{"formula": "Mg2TiO4", "sg": "Pbam, #55", "case": "Nb(Ti) center, 1 in 4", "xc": "r2SCAN meta-GGA", "highest spin magnetic moment among all atomic sites [Bohr magnetons]": 0.342}
{"formula": "Pd6Pt2Zn3Cd", "sg": "I4mm, #107", "xc": "r2SCAN meta-GGA", "density of states within about 0.4 eV of the Fermi energy [states/eV per atom]": 0.619, "G_VRH [GPa]": 59.28, "VRH-averaged elastic modulus E [GPa]": 159.6, "ν_VRH": 0.346, "polycrystalline P-wave velocity [km s⁻¹]": 4.488, "polycrystalline shear wave velocity [km s⁻¹]": 2.176}
{"formula": "ordered Ba0.5Sr0.5Te(1 1 0) slab", "sg": "P4/mmm, #123", "case": "17.0 Å film", "xc": "HSE06 hybrid DFT", "average nearest-neighbor distance ⟨d_NN⟩ [Å]": 3.381, "z_max − z_min of the slab's atomic positions [Å]": 13.98, "shortest nearest-neighbor distance [Å]": 3.277}
{"formula": "Ti3TaC", "sg": "C2/m, #12", "case": "P(C) center, 1 in 6", "xc": "SOGGA11", "density of states within about 0.4 eV of the Fermi energy [states/eV per atom]": 1.037}
{"formula": "Ag3Te2", "sg": "P-421m", "case": "(001) surface, 10.2 Å film", "xc": "HSE06 hybrid DFT", "density of states within about 0.2 eV of the Fermi energy [states/eV per atom]": 0.447}
{"formula": "NbNiSn", "sg": "P6_3/mmc, #194", "case": "In(Sn) center, 1 in 12", "xc": "PET-OMat-S (machine-learned potential)", "substitutional energy [eV]": 0.3}
{"formula": "AgInTe2", "sg": "P3m1, #156", "measured": "AgInTe2 (I-42d): formation enthalpy = -123 kJ/mol", "xc": "MACE-MPA-0 (machine-learned potential)", "formation enthalpy [eV per atom]": -0.3}
{"formula": "TiSiO4", "sg": "P-421m", "case": "(100) surface, 8.7 Å film", "xc": "r2SCAN+D3(BJ)-ATM", "CBM depth below vacuum [eV]": 5.5}
{"formula": "LiBaSr3B3N6", "sg": "R-3m, #166", "xc": "HSE06 hybrid DFT", "calculated energy gap [eV]": 3.4}
{"formula": "ZrTeS4", "sg": "P2/m", "case": "sheet, 3 layers", "xc": "r2SCAN+rVV10", "remark": "doubtful", "harmonic mean of the directional hole effective masses [m0]": 0.178}
{"formula": "MgZn2WO6", "sg": "R3", "case": "Cu substituting for Zn (3-fold site), 1 in 8", "xc": "vdW-DF2", "remark": "doubtful: it includes the strain energy of another functional's geometry", "substitutional energy [eV]": 2.3}
{"formula": "CuPd4O8", "sg": "R3m", "xc": "DFT (PBEsol)", "density [g/cm^3]": 6.466, "average nearest-neighbor distance ⟨d_NN⟩ [Å]": 2.009, "lattice constant a [Å]": 6.098, "c lattice constant [Å]": 14.77, "mean separation ⟨d⟩ between copper and its 4 closest neighbors [Å]": 2.009, "mean separation ⟨d⟩ between palladium and its 4 closest neighbors [Å]": 2.030}